Computed values

Task: estimate the rev-vdW-DF2 result for TiSi (titanium silicide) in P4/mmm (on the lattice of TiAl) (remark: doubtful).
Answer: DOS within ~0.2 eV of EF 0.625 states/eV per atom

Q: What does EAM (force field) give for intermetallic MgTiFe4 in F-43m?
A: The volume is 14 Å3/atom.

Task: estimate the AM05 result for HfCoNiSi2 (hafnium cobalt nickel silicide) in Cccm (+1.2% biaxial strain in the (001) plane).
Answer: DOS within ~0.2 eV of EF 0.601 states/eV per atom

Q: What does DFT (PBEsol) give for HfZr3Co4Pt4In4 in P-43m (spins tetrahedral)?
A: The magnetic moment is 0.0 μ_B/atom.

Q: What does HSE06 hybrid DFT give for intermetallic Ti2CuAl3 in P63/mmc (+1.2% shear strain between [11-20] and [0001])?
A: The magnetic moment is 0.3 μ_B/atom.

Q: What does DFT (PBEsol) give for Fe3IrSi4 (iron iridium silicide) in R3?
A: The volume is 11 Å3/atom.

Task: estimate the DFT (PBEsol) result for Ti2ZrC (titanium zirconium carbide) in P63/mmc (on the lattice of Ti2AlC).
Answer: nearest-neighbor distance averaged over all atoms 2.282 Å and average nearest-neighbor distance at the 12-coordinate Zr site 2.959 Å

Task: estimate the r2SCAN meta-GGA result for NiPd7B4 (nickel palladium boride) in Cm (-0.8% uniaxial strain along [001]).
Answer: unit-cell parameter a 9.359 Å, lattice constant b 6.276 Å, cell parameter along the c axis 6.775 Å, mass per unit volume 9.497 g cm⁻³, nearest-neighbor distance averaged over all atoms 2.062 Å and shortest Ni–neighbor distance in the first coordination shell 1.983 Å

Task: estimate the SevenNet-0 (machine-learned potential) result for intermetallic Cr3Al in Pm-3n.
Answer: volume 12 Å3/atom

Task: estimate the PET-OMat-S (machine-learned potential) result for intermetallic ScZnGa in P-62m (remark: without LO-TO splitting).
Answer: top zone-centre optical mode 236 cm⁻¹

Task: estimate the MACE-MPA-0 (machine-learned potential) result for intermetallic CaSn2Bi2 in P63/mmc.
Answer: enthalpy of formation -0.2 eV atom⁻¹

Task: estimate the r2SCAN meta-GGA result for Sr2CuGaO3S in P4/nmm.
Answer: direction-averaged hole mass mh (harmonic mean) 1.051 mₑ